DFT results

We ran r2SCAN meta-GGA on monoclinic Sr$_2$GdRuO$_6$ (C2/m) and found that its second-order elastic constant C$_{11}$ is 244 GPa, its second-order elastic constant C$_{12}$ is 75.6 GPa, its second-order elastic constant C$_{13}$ is 116 GPa, its second-order elastic constant C$_{22}$ is 234 GPa, its second-order elastic constant C$_{23}$ is 116 GPa and its second-order elastic constant C$_{33}$ is 231 GPa.